DFT results

When GaAl₃As₄ (P4̄3m) is calculated with DFT-LDA, the volume per atom is 22.4 Å³ per atom.
When CaGe4O9 (C2) (-0.5% biaxial strain in the (010) plane) is calculated with DFT (r2SCAN), the effective mass of electrons is 0.36 m₀.
We ran DFT (PBEsol) on CoTiAl₆ (P6̄m2) and found that its density of electronic states g(E) within roughly 0.2 eV on either side of the Fermi level is 0.418 states/eV per atom.
We ran DFT (PBEsol) on Gd₂Cu₂AlGa₅ (Amm2) and found that its volume per atom is 17.5 Å³ per atom.
When Lu₆UO₁₂ (R3̄) is calculated with DFT (PBEsol), the E_form is -3.55 eV atom⁻¹.
When In₃Ga₃Se₄Te₂ (Cm) is calculated with r2SCAN+D3(BJ), the E_form is -0.58 eV atom⁻¹.
We ran DFT (PBEsol) on K₂TeCl₄I₂ (I4/m) and found that its lowest optical phonon frequency at Γ (imaginary shown as negative) is 26.64 cm⁻¹, its average high-frequency dielectric constant is 3.992, its static refractive index n(0) averaged over directions is 1.998 and its optical anisotropy Δn (ne − no) is 0.316.
We ran DD-RSH-CAM on LaLuGeN₂O₂ (P3m1) and found that its calculated electronic band gap is 3.11 eV.
We ran r2SCAN+rVV10 on MgSn₂Zn₃O₆ (P4mm) and found that its E_form is -1.54 eV atom⁻¹.
We ran DFT (r2SCAN) on GdZnSi (P-6m2) and found that its magnetization M is 2.46 μ_B/atom.
We ran vdW-DF-cx on Ni₂AgSn (Amm2) and found that its density of electronic states g(E) within roughly 0.2 eV on either side of the Fermi level is 0.681 states/eV per atom.
We ran HSE06+D3 on ScBiH₂ClI₃ (P3m1) and found that its volume per atom is 24.5 Å³ per atom.
We ran SevenNet-0 (machine-learned potential) on Ag2Sb2SeS5 (Cm) (at 1.5 GPa) and found that its volume per atom is 24.3 Å³ per atom.
When Au2Mn (I4/mmm) is calculated with MACE-MPA-0 (machine-learned potential), the E_form is -0.14 eV atom⁻¹.
When TiCoPtZn (F4̄3m) (at the lattice parameters of TiCoNiZn) is calculated with r2SCAN+SOC, the density of electronic states g(E) within roughly 0.2 eV on either side of the Fermi level is 0.301 states/eV per atom, the highest spin magnetic moment among all atomic sites is 1.222 μ_B and the maximum on-site orbital magnetic moment (absolute value) is 0.019 μ_B.
When Ga₅N₂PSb₂ (R3m) (external pressure of 7.5 GPa) is calculated with DFT (r2SCAN), the volume per atom is 17.0 Å³ per atom.